DFT results

When NO adsorbed on the bare (111) facet of Al (molecular adsorption, coverage 0.91 nm⁻²) is calculated with r2SCAN+rVV10 (remark: at best metastable, as a reacted form is lower in r2SCAN+rVV10), the shortest bond from adsorbate N to surface Al is 1.86 Å, the shortest bond from adsorbate O to surface Al is 1.77 Å and the largest change in N-O bond length on adsorption is 0.315 Å.
We ran rev-vdW-DF2 on CH3C(CH3)N on Al-terminated NiAl(100) and found that its shortest bond from adsorbate N to surface Al is 1.96 Å, its C-C bond length within the adsorbate is 1.50 Å and its C-N bond length within the adsorbate is 1.29 Å.